Calculated properties

Se3S5 [P1] was studied in rev-vdW-DF2, where its mean distance from S to its 2 nearest neighbours equals 2.196 Å.
Si2S3O [C2] was studied in hybrid DFT (HSE06), where its mean distance from S to its 2 nearest neighbours equals 2.124 Å and its mean distance from O to its 2 nearest neighbours equals 1.637 Å.
Within hybrid DFT (HSE06), K4Au4SeS7 [Imm2] is found to have a mean distance from S to its 2 nearest neighbours of 2.356 Å.
Ga5N3SeS2 [Pmm2] was studied in DFT (r2SCAN), where its mean distance from S to its 2 nearest neighbours equals 2.265 Å.
Within DFT (r2SCAN), Ba2Pd2SeS3 [Pm] is found to have a mean distance from S to its 2 nearest neighbours of 2.370 Å and a mean distance from Se to its 2 nearest neighbours of 2.494 Å.
Within rev-vdW-DF2, SeS7 [P1] is found to have a mean distance from S to its 2 nearest neighbours of 2.131 Å.
Within DFT (r2SCAN), Ba2Sn2S3O3 [Fmmm] is found to have a mean distance from S to its 2 nearest neighbours of 2.553 Å.
In2Al2SeS3 [Cm] was studied in DFT (r2SCAN), where its mean distance from S to its 2 nearest neighbours equals 2.242 Å and its mean distance from Se to its 2 nearest neighbours equals 2.391 Å.